Calculated properties

Si(111) with one Si-H bond per outermost atom, of which 0.9 per nm² are converted to Si-F, recoil ejection of SiF from the surface, 1.15 nm² cell, 0 K, initial velocity along the outward normal given to the whole SiF unit, which is anchored by 3 Si-Si bonds and whose Si sits 1.63 Å below the top atom / r²SCAN molecular dynamics (remark: this method missed its lab check on differences between elements' cohesive energies; the threshold for a recoil of one of its atoms alone could be quite different) / E<sub>th</sub> for recoil ejection: 7.70 eV / ratio of the recoil energy threshold to the removal energy with atoms held fixed: 1.22
Si<sub>0.5</sub>Ge<sub>0.5</sub>(100)-p(2×2) (clean, buckled dimers), recoil ejection of Ge from the surface, kick 50° from the outward normal at a random open azimuth to the Ge atom, which has 2 Ge-Ge and 1 Ge-Si bonds to the surface and is outermost, 1.22 nm² cell at 0 K / r²SCAN molecular dynamics (remark: not checked against measurements) / E<sub>th</sub> for recoil ejection: 11.2 eV / ratio of the recoil energy threshold to the removal energy with atoms held fixed: 2.05